First-principles data

We ran DD-PBE0 on HSE06 geometries on Pd on C's site in C (space group Fd-3m) (charge -1, spin 3/2, about Td symmetry, nucleus: C with 4 C at 1.54 to 1.56 Å, 2.96 Å from the atom with the most spin, mean of 12 alike) and found that its isotropic ¹³C hyperfine coupling a is 4.21 MHz, its axial ¹³C hyperfine coupling b (A∥ = a + 2b) is -0.39 MHz and its net spin on the atom (in its Voronoi cell) is 0.017 electrons.
We ran DD-PBE0 on HSE06 geometries on the silicon vacancy paired with vanadium replacing silicon in 4H-carborundum (4H polytype, charge -1, spin 1, on the hexagonal site of Si and the quasi-cubic site of Si, about Cs symmetry, nucleus: C with 3 Si at 1.83 Å, 3.33 Å from the atom with the most spin, mean of 2 alike) and found that its isotropic ¹³C hyperfine coupling a is 57.7 MHz, its axial ¹³C hyperfine coupling b (A∥ = a + 2b) is 21.4 MHz and its net spin on the atom (in its Voronoi cell) is 0.490 electrons.